First-principles data

Calculations on the (Si_N–Ti_Si) defect complex in β-Si3N4 (charge +3, Cs symmetry, local vibrational mode: the 4th highest of 4, mostly of atoms other than the defect's Si, in a phonon gap) with r²SCAN (remark: may lie within the host's longitudinal optical band) yield a modal KE fraction (N neighbour, 1.89 Å from defect Si) of 0.58, a modal KE fraction (N neighbour, 1.67 Å from defect Si) of 0.05, a fraction of the mode's kinetic energy on one Si atom 2.50 Å from the defect Si atom of 0.04, a fraction of the mode's kinetic energy on an N atom 1.73 Å from the defect's Si (larger fraction of 2 such atoms) of 0.03 and a mode kinetic energy fraction on N at 1.73 Å from the defect Si atom (lower value of 2 such neighbors) of 0.02.

Calculations on the reaction TaF3(OH)(g) → TaF2(OH)(g) + F(g) with CCSD(T)//ωB97X-D3(BJ) (remark: not checked against measurements) yield a D_0 of 5.64 eV.

With r²SCAN + a Boltzmann size-effect model, we obtain for Ga (space group Cmcm) ((111) top surface, current along [1-10], single crystal with fully diffuse surfaces) (remark: not checked against measurements; the lattice has imaginary phonons at 295 K in one or more functionals) a resistivity of a 5 nm wide square wire at 295 K of 30.7 μΩ·cm, a resistivity of a 10 nm wide square wire at 295 K of 20.2 μΩ·cm and a resistivity of a 20 nm wide square wire at 295 K of 15.0 μΩ·cm.

With ωB97M-V/SMD//B3LYP-D4, we obtain for the second transition state in the aqueous cleavage of the Si-O bond of Si(OH)-O at a bridgehead of the cage Si(OSiH2O)3SiH (a cluster model of SiO2) by F⁻ (3 further explicit waters, etchant at 1 mol/L, associative path; at this point: Si-O breaks) a WBI(Si–O_leaving) of 0.21, a central Si atomic charge (IAO) of 1.94 e and an IAO-derived partial atomic charge on the O being displaced of -1.03 e.

With transition-state theory on rev-vdW-DF2//r²SCAN+rVV10, we obtain for the reaction O-H* + SiMe2(C2H4CF3)(NMe2) → O-SiMe2(C2H4CF3)* + HNMe2 (SiMe2(C2H4CF3)(NMe2) = (dimethylamino)dimethyl(3,3,3-trifluoropropyl)silane) on amorphous SiO2 surface bearing 4.1 OH groups per nm² (1.45 nm² surface unit cell, gas-phase pressure of 10 Pa) (remark: this method missed its lab check on sticking probabilities; one patch of a glass that a learned potential made; the saddle may be that of another motion; the slab has a lower form) an E_a(from adsorbed state, 250 °C) in the Arrhenius rate law of 0.72 eV, a log10(k/s⁻¹) from the adsorbed state at 250 °C of 4.7, a log10(k_rev/s⁻¹) at 250 °C of 0.5 and a log10 of the reactive sticking probability at 250 °C of -4.8.

With ωB97M-V/SMD//B3LYP-D4, we obtain for the Mo–O bond-breaking step in the wet etching of MoO3 (modeled by the MoO2(OH)-OMoO2OH cluster) by CH3COOH(aq) (alternative path (not the lowest found) with the incoming ligand adding to the metal first, 3 extra explicit waters, 1 M etchant) (remark: this method missed its lab check; the metal has fewer neighbors than in many solids, so may react far more easily than its film; the metal may hold too few waters; ωB97M-V's barriers on metals are below measured ones; forms with a further bridge, which can be much lower, were left out) a Gibbs free energy barrier at 25 °C (largest rise from the reactants or any preceding minimum) of 67.3 kJ mol⁻¹.

With PBEsol, we obtain for the band of the Al-N stretch of NH bonded to Al and N (mixed with the skeletal bend at NH2 bonded to Al and N; one mode per cell) at the reacting site after the step N2H4(g) → N2H3* + H* (at two bonded surface atoms (bare Al and bare N)) on clean AlN(10-10) (cell area 1.2 nm²) (remark: the product may have lower forms) an average length of the stretching bonds of 1.890 angstrom.

With r²SCAN+rVV10, we obtain for the reaction CH3* + H* → CH4(g) (recombinative desorption) at two neighbouring top atoms (Ga-CH3 and Ga-H) on (0001) surface of GaN, hydrogen-terminated away from the reaction site (3/4 ML H, 1.05 nm² supercell) (remark: not checked against measurements) a ΔE_rxn (separated products) of 2.11 eV, a ΔE(ads. products), pre-desorption reaction energy of 2.04 eV and a desorption energy of the gaseous product of 0.08 eV.

With r²SCAN, we obtain for an O atom (bonded to 4 Zn; 2.83 Å from the defect) at an O vacancy holding one H (charge -1; as H on metal; the missing O was bonded to 4 Zn; nearest metals Zn at 1.7 Å, Zn at 2.1 Å, Zn at 2.2 Å, Zn at 2.7 Å and Ga at 3.1 Å) in amorphous ternary oxide containing gallium and zinc in a mole ratio of 1 to 5 (remark: such values missed their lab check; a learned potential made the glass; it may ionize in a larger cell; metals trap two of the electrons, and in HSE06 such forms are almost never as stable as charge +1) a ¹⁷O C_Q of 4.89 MHz and a quadrupole asymmetry parameter η of 0.10.

Calculations on the second intermediate in the aqueous cleavage of the Si-Ge bond of Si(GeH3)(OH)2-GeH3 (a cluster model of SiGe) by HF with HCl (3 further explicit waters, etchant at 1 mol/L, its parts already together, associative path; at this point: with the bond broken and a new group on the center) with ωB97M-V/SMD//B3LYP-D4 yield a central Si atomic charge (IAO) of 1.60 e, an IAO-derived partial atomic charge on the Ge being displaced of -0.31 e and a Si-F WBO (newly formed bond) of 0.62.

With r²SCAN+rVV10, we obtain for InMe3 adsorbed on bare cubic TaN(100), distorted (coverage 0.65 × 10¹⁴ cm⁻², molecular state) (remark: this method missed its lab check; the thin slab distorts; the surface is metastable, as it has a lower form; at best metastable, as a reacted form is lower in r2SCAN+rVV10) an adsorption energy (negative if bound) of -1.67 eV.

With HISS, we obtain for the (Al_Si–Au_Si) defect complex in diamond cubic Si (space group Fd-3m, No. 227) (overall spin moment 2 μB when the defect charge is 0, 1 μB when it is -1) (remark: the spin is unsure; such values missed their lab check) a Franck–Condon relaxation energy in charge state 0 after a vertical transition from charge state -1 of 0.17 eV, a dimensionless Huang–Rhys coupling constant S for the defect relaxing in charge state 0 from its charge -1 geometry of 10, a ħω_eff, charge state q = 0, along the 0/-1 configuration coordinate of 16 meV, a Franck–Condon relaxation energy in charge state -1 after a vertical transition from charge state 0 of 0.16 eV, a dimensionless Huang–Rhys coupling constant S for the defect relaxing in charge state -1 from its charge 0 geometry of 10 and a ħω_eff, charge state q = -1, along the 0/-1 configuration coordinate of 16 meV.

Calculations on an In atom (bonded to 5 O; 3.51 Å from the defect) at an O vacancy (charge +2; the missing O was bonded to 1 Ga and 2 Zn; nearest metals Zn at 2.0 Å, Ga at 2.1 Å, Zn at 2.3 Å, In at 3.5 Å and Ga at 3.6 Å) in amorphous In-Ga-Zn oxide (In:Ga:Zn = 4:2:3) with r²SCAN (remark: not checked against measurements; a learned potential made the glass; without the cell's charged background, about 0.2 eV higher per unit of positive charge; with the core hole its sign may differ) yield an In 1s XPS binding energy shift (initial-state approximation) referenced to the mean of all In sites in the defect-free film of 0.24 eV and an initial-state contribution to the In 1s binding energy shift, referenced to the same atom with no defect present of 0.33 eV.

Calculations on the reaction Si-O + NH3 → Si-NH2 + H-O of one molecule with one Si-O bond in amorphous SiO2 with one OH group to six Si (modelled as Si36O75H6) (at one 1.63 Å bond picked for a low transition state, with the attacked Si bonded to 4 O, and the leaving O to 2 Si at an angle of 138° to the bond) with transition-state theory on r²SCAN+rVV10 (remark: not checked against measurements; the glass is a bond-switching model; rough, as the saddle's unstable mode wasn't resolved; no tunnelling or back reaction) yield a lg A at 900 °C (prefactor A in s⁻¹, incl. ZPVE contribution) of 12.5.

With r²SCAN+rVV10, we obtain for the 12-formula-unit anatase TiO2 cell containing 1 Ca_Ti and 1 oxygen vacancy (V_O) (most stable configuration found, cell and ions fully relaxed, Cm symmetry) (remark: not checked against measurements) a ⟨Ti–X⟩ bond length of 1.929 angstrom, an effective coordination number of Ti of 5.6, a ⟨Ca–X⟩ bond length of 2.252 angstrom and an effective coordination number of Ca of 5.5.

Calculations on dissociative electron attachment to gas-phase InHBr yielding Br⁻ and InH with CCSD(T)//ωB97X-D3(BJ) (remark: not checked against measurements) yield a thermodynamic threshold energy at 0 K of -1.15 eV.

With HSE06-D3(BJ)//r²SCAN+rVV10, we obtain for the reaction SiH3* + H* → SiH2* + H2(g) (elimination from an adsorbed fragment; the group's H leaves with the other site's H) at the two atoms of one dimer (Ge-SiH3 and Ge-H) on Si(001)-(2×1):H surface, apart from the reacting sites (2.36 nm² surface cell) (remark: not checked against measurements) a reaction energy to infinitely separated products (best site among those sampled) of 1.27 eV.

Calculations on aqueous Ge-H bond breaking on germanium (GeH(GeH3)2-H cluster) with HF as the etching species (direct reaction in 1 M etchant without forming an adduct, 2 extra explicit solvent waters) with ωB97M-V/C-PCM//B3LYP-D4 (remark: this method missed its lab check) yield a relative Gibbs energy of the pre-reactive complex (25 °C, separated reactants as zero) of 40.6 kJ mol⁻¹, a Gibbs free energy of activation for Ge–F bond formation, Ge–H bond cleavage and H transfer at 25 °C relative to the separated reactants of 174.6 kJ mol⁻¹ and a Gibbs free energy change from the separated reactants to the product complex at 25 °C of 33.3 kJ mol⁻¹.

With B3LYP-D4/C-PCM, we obtain for the first transition state in the aqueous oxidation of the Si-Sb bond of SiH2(OH)-SbH2 (a cluster model of antimony-doped silicon) by H2O2 (3 further explicit waters, etchant at 1 mol/L, multistep oxidation; at this point: Si-O forms and H transfer) a Si(central)–Sb(leaving) bond length of 2.637 angstrom, an imaginary frequency (absolute value) of 278 cm-1, an interatomic distance r(Si-O) for the developing bond of 2.030 angstrom and an angle between the forming bond and the leaving-group bond of 83 deg.

Calculations on the splitting of adsorbed (CH3)3CN into adsorbed CH3C(CH2)(CH3)N and one hydrogen adatom on the silicon-terminated (10-11) plane of hexagonal MoSi2 with rev-vdW-DF2 (remark: this method missed its lab check; the surface itself rearranges) yield an activation energy from the adsorbed reactant of 1.72 eV.

With ωB97X-D3(BJ), we obtain for gaseous SiF3(OSiMe3)⁺ (doublet, cation of: trifluoro(trimethylsiloxy)silane) a q_Hirshfeld(central Si) of 0.70 e, a min. signed Hirshfeld charge on one F atom of -0.17 e, a most positive stockholder (Hirshfeld) charge of any F atom of -0.15 e, a Hirshfeld charge on the trimethylsiloxo ligand of 0.77 e, a Hirshfeld spin population on the central Si atom of 0.00 and a Hirshfeld N_α − N_β for each F atom of 0.00.

Calculations on the gas-phase reaction TaF3(OH)2 → TaF2(OH)2 + F with a collision-limit estimate on PBE0-D3(BJ) (remark: not checked against measurements) yield an upper-limit estimate of log10(k_∞ / s⁻¹) at T = 200 °C of -45.8, an upper-limit estimate of log10(k_∞ / s⁻¹) at T = 300 °C of -34.7 and an upper-limit estimate of log10(k_∞ / s⁻¹) at T = 400 °C of -27.0.

With PBE0-D3(BJ)//ωB97X-D3(BJ), we obtain for gaseous RuO4 (name: ruthenium tetroxide) (remark: not checked against measurements; the double hybrid and the other functionals disagree) an adiabatic ionization energy of 12.06 eV and an anion vertical detachment energy of 3.27 eV.

Calculations on HCl-adsorbed rutile SnO2(110) (surface density 3.1 HCl nm⁻², no preadsorbed species) (1.29 nm² surface cell) with r²SCAN+rVV10 (remark: sensitive to the slab's thickness) yield a valence band maximum of the slab's upper half relative to vacuum of -7.95 eV and a local LUMO energy in the slab's upper half (vacuum level as zero) of -5.69 eV.